Ta4V [R-3m] by PET-OMAD-S (machine-learned potential) -> volume 16.8 Å³ per atom
Mo2Te8TiW [Pmm2], pressure: 2 GPa by rVV10 -> volume 25.7 Å³ per atom
BaLiSi [P6_3/mmc] by PET-OMat-S (machine-learned potential) (remark: doubtful: it relaxed to a cell whose proportions differ from the given one's by over 8%; without LO-TO splitting) -> highest zone-center phonon 301 cm⁻¹
CdMgPbSe4Zn [I-4], ε = +2% along [110], all other strain components zero by HSE12s -> calculated smallest direct gap 2.804 eV
Au3Pt2Sr [P6/mmm] by GGA-PBEsol -> lowest optical phonon at the zone centre (negative if imaginary) 48.39 cm⁻¹
CrV3W2 [Amm2] by SevenNet-0 (machine-learned potential) -> formation energy -0.19 eV per atom
AsGa2In3Sb4 [R3m] by PBEsol+D3(BJ) -> volume 29.9 Å³ per atom
Ag3AuCa [I4mm] by DFT-LDA -> density of states within about 0.2 eV of the Fermi level 0.393 states/eV per atom
AlSSeSn [Ima2] by r²SCAN -> volume 25.2 Å³ per atom
Cr2NiPdPt4 [I4/mmm] by r2SCAN+rVV10 -> density of states within about 0.4 eV of the Fermi level 0.965 states/eV per atom, spin polarisation near the Fermi level 29.66 %, largest spin moment on one atom 3.113 μB
PdPtSi [F-43m] by HSE -> volume 15.2 Å³ per atom
NY3Zn [Pmmm] by HSE (remark: without LO-TO splitting) -> highest zone-center phonon 421 cm⁻¹
Mo3S2Se3Te [Cm] by TASK (remark: doubtful) -> electron effective mass 0.78 electron masses
AgSSeY [P3m1], (0001)-plane biaxial strain: -1% by r²SCAN -> lattice constant a 4.063 Å, lattice constant c 20.59 Å, density 5.208 g/cm³, mean distance to the nearest neighbour 2.627 Å, shortest distance from Se to its first shell of neighbours 2.561 Å, longest distance from Se to its first shell of neighbours 2.891 Å
ClCsLiO2 [Cm] by SevenNet-0 (machine-learned potential) -> volume 25.5 Å³ per atom
AuBr3CsRb3 [Amm2] by BEEF-vdW -> calculated band gap 3.37 eV
TiCr5 [C2/m], -0.8% biaxial strain in the (010) plane by HSE (remark: without LO-TO splitting) -> highest zone-center phonon 381 cm⁻¹
BaCu2Mg [R3m] by GGA-PBEsol -> resistivity times mean free path, ρλ (mean over directions) 16.76 10⁻¹⁶ Ω m², resistivity times mean free path, ρλ (in the basal plane) 14.41 10⁻¹⁶ Ω m², resistivity times mean free path, ρλ (along c) 24.91 10⁻¹⁶ Ω m², Poisson's ratio (Hill average) 0.313, longitudinal speed of sound in a polycrystal 3.374 km/s, transverse speed of sound in a polycrystal 1.759 km/s
NaAlSe2 [R-3m] by RPA@r2SCAN -> formation energy -1.26 eV per atom
P2Ru2Y [I4/mmm] by SG4 -> formation energy -1.13 eV per atom
BaCu2LaZn2 [P-3m1] by HSE -> volume 25.0 Å³ per atom
CHf3N3Zr [Pm-3m], (110)-plane biaxial strain: +1.6% by rMS-RPBEl -> density of states within about 0.2 eV of the Fermi level 0.279 states/eV per atom
Co3CrIr3V [P-6m2] by PBEsol+DMFT -> largest lasting moment of a d shell in the paramagnet 0.558 μB, largest instantaneous moment of a d shell 2.204 μB, mass enhancement of the quasiparticles 1.577
BaO6SnW [P312], in the unit cell of SrSnWO6 by r²SCAN -> lowest optical phonon at the zone centre (negative if imaginary) 66.93 cm⁻¹, mean electronic relative permittivity 3.934, long-wavelength refractive index (mean over directions) 1.983, birefringence (extraordinary less ordinary index) -0.224